DFT results

Compound  Space group  Theory  Density [g cm⁻³]  Energy above the lowest-energy combination of other phases [meV atom⁻¹]  Cohesion energy [eV/atom]
strontium calcium silicide (SrCaSi)  F4̄3m  r2SCAN+rVV10  2.58  74  3.48